Computed values

With r²SCAN+rVV10, we obtain for CuInSn2Se5 (space group Cmc21) an In NQCC (absolute value) of 132 MHz and a highest NQR transition frequency for In of 21.9 MHz.
With r²SCAN, we obtain for YNi3Si (space group P4mm) a reflectivity at 450 nm of 57 %, a reflectivity at 550 nm of 61 %, a reflectivity at 633 nm of 63 % and a reflectivity at 650 nm of 63 %.
Calculations on Hf3Cu4Si4 (space group Immm) with r²SCAN yield an electric field gradient Vzz at Cu of -1.91 ×10²¹ V/m², a Cu quadrupolar asymmetry parameter ηQ of 0.63, a Cu NQCC (absolute value) of 10.2 MHz and a highest NQR transition frequency for Cu of 5.42 MHz.
Calculations on ScAl (space group Pbam) with r²SCAN yield an Al NQCC (absolute value) of 4.10 MHz and a highest NQR transition frequency for Al of 1.17 MHz.
Calculations on SrMnPdAs2 (space group I-4m2) with r²SCAN yield a g(EF) of 0.39 per eV per atom.
Calculations on HfRh2 (space group Pnma) with r²SCAN yield a nearest-neighbour bond length d(Hf–Rh) of 2.66 angstrom.
With r²SCAN+rVV10 shifted to the HSE06 gap, we obtain for K3AcNp2S6 (space group C2/m) a refractive index n (λ → ∞) of 2.27, an optical dielectric constant of 5.13, a RI at 589 nm of 2.68, a birefringence Δn at long wavelengths of 0.295, a 589 nm birefringence of 0.757 and a direct-transition absorption onset at α = 1 × 10⁴ cm⁻¹ of 1.97 eV.
With r²SCAN, we obtain for CsK2FeH6 (space group I4/mmm) a number of electrons in occupied 1s states per H atom of 1.4 and an occupied H 1s band centre relative to the VBM of -3.15 eV.
Calculations on C5H11NO2S (space group C2/c) with r²SCAN+rVV10 yield a number of electrons in occupied 2p states per C atom of 2.8, an occupied C 2p band centre relative to the VBM of -5.70 eV, a number of electrons in occupied 1s states per H atom of 0.6, an occupied H 1s band centre relative to the VBM of -6.29 eV, a number of electrons in occupied 2p states per O atom of 4.7 and an occupied O 2p band centre relative to the VBM of -3.64 eV.
Calculations on Ti2NbPt (space group P42/mmc) with r²SCAN yield a plasma energy of 3.12 eV, an rms electron group velocity at EF of 2.99 ×10⁵ m/s, a ρ·λ of 16.4 ×10⁻¹⁶ Ω m², a smallest principal plasma frequency of 2.62 eV, a largest principal plasma frequency of 3.34 eV and a ρ0λ along the best axis of 14.4 ×10⁻¹⁶ Ω m².
With HSE06, we obtain for RbLiPaS3 (space group Cmcm) a calculated electronic band gap of 2.34 eV.
Calculations on Bi12CoO20 sillenite with r²SCAN+U yield a ΔE_hull of 14 meV atom⁻¹, a ρ_calc of 9.06 g/cm³ and a formation energy per atom including spin-orbit coupling of -1.181 eV per atom.